- potassium gold sulfide KAuS2 (Pmmm): PBEsol lowest q = 0 optical phonon frequency ν_opt (minus sign if imaginary) 75.18 cm-1
- titanium zinc indium oxide Ti4ZnInO2 (P-6m2), -1.2% biaxial strain in the (10-10) plane: PET-OMAD-S (machine-learned potential) lowest q = 0 optical phonon frequency ν_opt (minus sign if imaginary) 71.32 cm-1